PdCa2Si in Amm2, No. 38 was studied in rev-vdW-DF2, where its ΔH_f equals -0.59 eV atom⁻¹.
AlZnNb4C2 in P-6m2, No. 187 was studied in r2SCAN meta-GGA, where its ΔH_f equals -0.53 eV atom⁻¹.
Within vdW-DF3-opt1, LaHBrI in P63mc, No. 186 is found to have a ΔH_f of -1.75 eV atom⁻¹.
ScTiRh in P4/nmm was studied in DFT (PBEsol), where its ΔH_f equals -0.59 eV atom⁻¹.